Compound  System  Theory  Remark  Result
transition state of the gas-phase reaction Ru(dmbd)(CO)2 + Si(CH3)(OSiH3)3 → Ru(Si(OSiH3)3)(dmbd)(CH3)(CO)2  singlet path; second reactant: a molecular model of a methyl; surface modeled: a low-k organosilicate; dmbd: 2,3-dimethylbutadiene  ωB97X-D3(BJ)  -  breaking Si–C bond length 1.99 Å; Si–C Mayer BO (bond being broken) 0.77; bond-forming Ru···Si distance 2.58 Å; Ru–Si Mayer bond order (forming bond) 0.46; bond-forming Ru···C distance 2.40 Å; Ru–C Mayer bond order (forming bond) 0.37
product complex of the gas-phase ligand exchange Ir(CH2CHCH2)(CO)3 + SiH3N(CH3)2 → Ir(N(CH3)2)(CO)3 + SiH3CH2CHCH2  singlet  ωB97M-V//ωB97X-D3(BJ)  not checked against measurements  enthalpy relative to the separated reactants at 298 K 52.9 kJ mol⁻¹